DFT results

| Crystal | Symmetry | Functional | Formation energy [eV per atom] |
|---|---|---|---|
| Co4Ga3Ge | P4/mmm | PBEsol | -0.28 |
| LaCo$_{2}$Al$_{2}$B | P4/mmm, tetragonal | PBEsol | -0.46 |
| KBaBi | F-43m, cubic | PBEsol | -0.69 |
| Ga$_{3}$AlNAs$_{3}$ | Pm, monoclinic | HSE06 | -0.38 |